Computed values

compound, system, method, remark, result
OH-terminated amorphous SiO2 (4.1 OH nm⁻²), "etch step (*O)SiCl3 + HCl(g) + H2O(g) → *OH + H2O(g) + SiCl4(g) (HCl breaking the last Si-O back bond, with H2O as the proton's relay; once the site has reacted with 2 HCl), at the Si that starts bonded to O at 1.61, Cl at 2.01, Cl at 2.03 and Cl at 2.04 Å, whose 1.61 Å bond breaks, 1.45 nm² cell", HSE06-D3(BJ)//r2SCAN+rVV10 with a ωB97M-V cluster correction, "r2SCAN+rVV10 missed its lab check on barriers; one patch of a glass that a learned potential made; one site of one small amorphous model; the surface is metastable, as it has a lower form", E(TS) − E(separated reactants) 0.28 eV; reverse barrier height measured from the adsorbed product state 0.57 eV
a-Si3N4 with 4.3 NH2/nm² and 4.3 NH/nm², "reaction N-H* + HfCl4 → N-HfCl3* + HCl at a full inhibitor layer of 1,2,4-triazole (bound by triazole + NH2* → C2H2N3* + NH3; 3.4 per nm²), less one molecule per cell,, 1.16 nm² cell", r2SCAN+rVV10, not checked against measurements; an unconfirmed saddle; its edge-sharing tetrahedra may be unusually reactive; one patch of a glass that a learned potential made; the slab has a lower form, "apparent barrier (transition state vs. separated reactants) 0.33 eV; activation barrier relative to the adsorbed state 2.40 eV; change in transition-state energy on inhibition, inhibited minus uninhibited, most favourable site on each surface 1.62 eV"
"Ru (0001), bare", "reaction HfCp(NMe2)3 → Hf(C5H5)(NMe2)2* + NMe2* (HfCp(NMe2)3 = (cyclopentadienyl)tris(dimethylamido)hafnium) at a full inhibitor layer of trimethylamine (bound by NMe3 → C3H8N* + ½ H2; 3.2 per nm²), less one molecule per cell,, 1.57 nm² cell", rev-vdW-DF2//r2SCAN+rVV10, "not checked against measurements; an unconfirmed saddle; the inhibitors move aside, over an unknown barrier", "apparent barrier (transition state vs. separated reactants) 1.26 eV; activation barrier relative to the adsorbed state 2.14 eV; change in transition-state energy on inhibition, inhibited minus uninhibited, most favourable site on each surface 3.04 eV"